Crystal; Case; Functional; Remark; Result
InGaZnO4 glass; one Ne atom, at one cell's bottleneck, in a ring of 2 Ga, 2 In, 1 Zn and 5 O atoms, centred 1.46 Å from the nearest atom of the undisturbed glass, closest contact Ne to O 2.22 Å; r2SCAN on r2SCAN+rVV10 geometries; "not checked against measurements; a learned potential made the glass; bonds of the glass change; the top is approximate, as no saddle converged"; "bottleneck energy of the easiest permeation path through the glass, relative to the permeant in vacuum 2.57 eV; bottleneck energy of the easiest diffusion path through the glass, relative to the most stable site 2.13 eV"
amorphous HfAl2O5; one Ne atom, at one cell's bottleneck, centred 1.75 Å from the nearest atom of the undisturbed glass, closest contact Ne to Al 2.02 Å; PBE0-D3(BJ) on r2SCAN+rVV10 geometries; "not checked against measurements; a learned potential made the glass; bonds of the glass change; what the saddle joins is unconfirmed; the barrier is only a lower bound for its path"; "bottleneck energy of the easiest permeation path through the glass, relative to the permeant in vacuum 3.52 eV; bottleneck energy of the easiest diffusion path through the glass, relative to the most stable site 2.87 eV"
Hf2Si2O5N2 glass; one He atom, at one cell's bottleneck, in a ring of 2 Hf, 6 Si, 1 N and 7 O atoms, centred 1.97 Å from the nearest atom of the undisturbed glass, closest contact He to O 2.19 Å; r2SCAN on r2SCAN+rVV10 geometries; "not checked against measurements; a learned potential made the glass"; "bottleneck energy of the easiest permeation path through the glass, relative to the permeant in vacuum 0.66 eV; bottleneck energy of the easiest diffusion path through the glass, relative to the most stable site 0.63 eV"
GeS2 glass; one Ne atom, at one cell's bottleneck, centred 2.69 Å from the nearest atom of the undisturbed glass, closest contact Ne to S 2.78 Å; rev-vdW-DF2 on r2SCAN+rVV10 geometries; "not checked against measurements; a learned potential made the glass; the top is approximate, as no saddle converged"; "bottleneck energy of the easiest permeation path through the glass, relative to the permeant in vacuum 0.23 eV; bottleneck energy of the easiest diffusion path through the glass, relative to the most stable site 0.31 eV"
Nb2O5 glass; one H2O molecule, at one cell's bottleneck, in a ring of 5 Nb and 5 O atoms, centred 1.65 Å from the nearest atom of the undisturbed glass, closest contact H to O 2.17 Å; r2SCAN on r2SCAN+rVV10 geometries; "not checked against measurements; a learned potential made the glass; bonds of the glass change; for the intact gas, which may also react with the glass; one of the path's saddles is unconfirmed, so the barrier may be too low; a lower path may be missing"; "bottleneck energy of the easiest permeation path through the glass, relative to the permeant in vacuum 0.67 eV; bottleneck energy of the easiest diffusion path through the glass, relative to the most stable site 1.33 eV"
amorphous As2Se3; one N2 molecule, at one cell's bottleneck, centred 2.36 Å from the nearest atom of the undisturbed glass, closest contact N to Se 2.76 Å; rev-vdW-DF2 on r2SCAN+rVV10 geometries; "not checked against measurements; a learned potential made the glass; one of the path's saddles is unconfirmed, so the barrier may be too low; a lower path may be missing"; "bottleneck energy of the easiest permeation path through the glass, relative to the permeant in vacuum 0.99 eV; bottleneck energy of the easiest diffusion path through the glass, relative to the most stable site 1.09 eV"
hydrogenated amorphous SiCN with 21 atomic percent hydrogen (simulated as Si46N32C26H28); one NH3 molecule, at one cell's bottleneck, in a ring of 7 Si, 2 C and 5 N atoms, centred 1.33 Å from the nearest atom of the undisturbed glass, closest contact H to H 1.70 Å; PBE0-D3(BJ) on r2SCAN+rVV10 geometries; "not checked against measurements; the glass is a bond-switching model; bonds of the glass change; for the intact gas, which may also react with the glass; counted from a lower form of the glass; a lower path may be missing"; "bottleneck energy of the easiest permeation path through the glass, relative to the permeant in vacuum 2.47 eV; bottleneck energy of the easiest diffusion path through the glass, relative to the most stable site 3.64 eV"
MgAl2O4 glass; one H2 molecule; rev-vdW-DF2 on r2SCAN+rVV10 geometries; "not checked against measurements; a learned potential made the glass; in some cells a lower path may be missing"; "median permeation activation energy E_P (5 cells, maximum along the most favorable pathway through the glass, measured from the free gas) 1.83 eV; activation energy for diffusion, from the most stable site to the top of the easiest path through the glass (median of 5 cells) 1.71 eV"
LaAlO3 glass; one He atom, at one cell's bottleneck, in a ring of 3 Al, 1 La and 4 O atoms, centred 2.04 Å from the nearest atom of the undisturbed glass, closest contact He to O 2.20 Å; r2SCAN on r2SCAN+rVV10 geometries; "not checked against measurements; a learned potential made the glass"; bottleneck energy of the easiest permeation path through the glass, relative to the permeant in vacuum 1.14 eV
MgSiO3 glass; one Kr atom, at one cell's bottleneck, in a ring of 3 Mg, 2 Si and 5 O atoms, centred 1.49 Å from the nearest atom of the undisturbed glass, closest contact Kr to O 2.55 Å; r2SCAN on r2SCAN+rVV10 geometries; "not checked against measurements; a learned potential made the glass; bonds of the glass change; one of the path's saddles is unconfirmed, so the barrier may be too low; a lower path may be missing"; "bottleneck energy of the easiest permeation path through the glass, relative to the permeant in vacuum 4.75 eV; bottleneck energy of the easiest diffusion path through the glass, relative to the most stable site 3.77 eV"
normal-density amorphous SiO2 generated by bond switching; one HF molecule, at one cell's bottleneck, in a ring of 8 Si and 8 O atoms, centred 2.02 Å from the nearest atom of the undisturbed glass, closest contact H to O 1.50 Å; r2SCAN+rVV10; "not checked against measurements; the glass is a bond-switching model"; "bottleneck energy of the easiest permeation path through the glass, relative to the permeant in vacuum 0.21 eV; bottleneck energy of the easiest diffusion path through the glass, relative to the most stable site 0.80 eV; zero-point vibrational energy correction to the permeation barrier height 0.09 eV"
Ga2O3 glass; one triplet O2 molecule, at one cell's bottleneck, in a ring of 6 Ga and 6 O atoms, centred 1.56 Å from the nearest atom of the undisturbed glass, closest contact O to O 2.32 Å; r2SCAN on r2SCAN+rVV10 geometries; "not checked against measurements; a learned potential made the glass; bonds of the glass change; the search can miss sites where the gas takes an electron or reacts"; "bottleneck energy of the easiest permeation path through the glass, relative to the permeant in vacuum 3.34 eV; bottleneck energy of the easiest diffusion path through the glass, relative to the most stable site 2.43 eV"
amorphous hydrogenated silicon with 10 at.% hydrogen content (simulated as H12Si108); one CH4 molecule, at one cell's bottleneck, in a ring of 10 Si atoms, centred 2.05 Å from the nearest atom of the undisturbed glass, closest contact H to Si 1.78 Å; r2SCAN on r2SCAN+rVV10 geometries; "not checked against measurements; a learned potential made the glass; bonds of the glass change; a lower path may be missing"; "bottleneck energy of the easiest permeation path through the glass, relative to the permeant in vacuum 5.33 eV; bottleneck energy of the easiest diffusion path through the glass, relative to the most stable site 5.20 eV"
GeSe2 glass; one N2 molecule, at one cell's bottleneck, centred 2.51 Å from the nearest atom of the undisturbed glass, closest contact N to Se 3.03 Å; r2SCAN+rVV10; "not checked against measurements; a learned potential made the glass; the top is approximate, as no saddle converged"; "bottleneck energy of the easiest permeation path through the glass, relative to the permeant in vacuum 0.54 eV; bottleneck energy of the easiest diffusion path through the glass, relative to the most stable site 0.77 eV; zero-point vibrational energy correction to the permeation barrier height 0.03 eV"
Zr2Al2O7 glass; one H2 molecule, at one cell's bottleneck, in a ring of 2 Al, 3 Zr and 5 O atoms, centred 1.23 Å from the nearest atom of the undisturbed glass, closest contact H to O 1.71 Å; PBE0-D3(BJ) on r2SCAN+rVV10 geometries; "not checked against measurements; a learned potential made the glass; bonds of the glass change; for the intact gas, which may also react with the glass; one of the path's saddles is unconfirmed, so the barrier may be too low; a lower path may be missing"; "bottleneck energy of the easiest permeation path through the glass, relative to the permeant in vacuum 2.03 eV; bottleneck energy of the easiest diffusion path through the glass, relative to the most stable site 1.76 eV"
TiSi2O6 glass; one Cl2 molecule, at one cell's bottleneck, in a ring of 4 Ti, 5 Si and 9 O atoms, centred 2.2 Å from the nearest atom of the undisturbed glass, closest contact Cl to O 2.61 Å; r2SCAN on r2SCAN+rVV10 geometries; "not checked against measurements; a learned potential made the glass; bonds of the glass change; for the intact gas, which may also react with the glass; counted from a lower form of the glass; a lower path may be missing"; "bottleneck energy of the easiest permeation path through the glass, relative to the permeant in vacuum 2.66 eV; bottleneck energy of the easiest diffusion path through the glass, relative to the most stable site 2.17 eV"